| Compound | Symmetry | System | Functional | Film thickness t between the outermost non-hydrogen atom centers [Å] | Smallest separation between two non-hydrogen atoms [Å] |
|---|---|---|---|---|---|
| 4H-silicon carbide | - | (101̄0)-oriented surface, slab thickness 8.0 Å, H-passivated | DFT-PBEsol | 7.074 | 1.874 |
| hexagonal diamond tin | P6₃/mmc | (101̄0)-oriented surface, slab thickness 8.0 Å, H-passivated | DFT-PBEsol | 5.208 | 2.808 |
| Ge₅Si | Imm2 | (010)-oriented surface, slab thickness 12.1 Å, H-passivated | DFT-PBE | 9.991 | 2.417 |
| zinc-blende SiGe | F-43m | (110) surface, 9.8 Å film, hydrogen-capped | DFT-PBEsol | 7.779 | 2.382 |
| Sn₂GeSi | R3m | (112̄0)-oriented surface, slab thickness 8.7 Å, H-passivated | DFT-PBE | 6.494 | 2.407 |
| Ge3Si | R-3m | (10-11) surface, 3.4 Å film, hydrogen-capped | DFT-PBEsol | 2.722 | 2.363 |
| SnGeSi₄ | P3m1 | (112̄0)-oriented surface, slab thickness 8.1 Å, H-passivated | DFT-r2SCAN | 6.367 | 2.339 |
| SiSn | P6₃mc | (101̄0)-oriented surface, slab thickness 11.0 Å, H-passivated | DFT-r2SCAN | 8.484 | 2.588 |
| GeSi₅ | Imm2 | (100)-oriented surface, slab thickness 3.9 Å, H-passivated | DFT-PBEsol | 1.935 | 2.342 |
| SnSi₃ | Pmma | (100)-oriented surface, slab thickness 4.0 Å, H-passivated | DFT-PBE | 2.207 | 2.351 |
| carbon (C) | Fd3̄m | (111)-oriented surface, slab thickness 10.3 Å, H-passivated | DFT-PBEsol | 8.680 | 1.530 |
| SnGe | P6₃mc | (101̄0)-oriented surface, slab thickness 11.1 Å, H-passivated | DFT (LDA) | 8.529 | 2.598 |
| Sn₂SiGe₃ | P3m1 | (112̄0)-oriented surface, slab thickness 6.3 Å, H-passivated | DFT-PBEsol | 4.325 | 2.388 |
| hexagonal-diamond germanium | - | (101̄0)-oriented surface, slab thickness 6.9 Å, H-passivated | DFT-PBEsol | 4.527 | 2.443 |
| Si₃GeSn₂ | Imm2 | (100)-oriented surface, slab thickness 4.1 Å, H-passivated | DFT-PBEsol | 2.266 | 2.335 |
| SnSiGe₂ | R3m | (112̄0)-oriented surface, slab thickness 8.4 Å, H-passivated | DFT-PBE | 6.492 | 2.418 |
| Sn₃Ge | P3m1 | (112̄0)-oriented surface, slab thickness 9.1 Å, H-passivated | DFT-PBE | 6.929 | 2.673 |
| SnGeSi | P3m1 | (112̄0)-oriented surface, slab thickness 6.2 Å, H-passivated | DFT-r2SCAN | 4.319 | 2.386 |
| zinc-blende SnC | F-43m | (110) surface, 9.0 Å film, hydrogen-capped | DFT-PBE | 7.173 | 2.177 |
| Si2GeSn | P3m1 | (11-20) surface, 4.1 Å film, hydrogen-capped | DFT-PBE | 2.197 | 2.355 |
| Ge₅C | I4̄m2 | (100)-oriented surface, slab thickness 7.5 Å, H-passivated | DFT-PBEsol | 5.812 | 1.989 |
| diamond cubic silicon | - | (001)-oriented surface, slab thickness 10.9 Å, H-passivated | DFT-PBEsol | 9.463 | 2.342 |
| SnSi₂Ge₃ | I4̄m2 | (100)-oriented surface, slab thickness 4.1 Å, H-passivated | DFT-PBEsol | 2.135 | 2.376 |
| SnSi₂ | I4̄m2 | (100)-oriented surface, slab thickness 4.1 Å, H-passivated | DFT-PBE | 2.332 | 2.351 |